DFT results

DFT (r2SCAN) gives BaSc2Se4O12 (space group P-1) an E_f of -2.00 eV/atom. hybrid DFT (HSE06) gives Rb5O2F (space group Cmcm) a computed bandgap of 1.40 eV.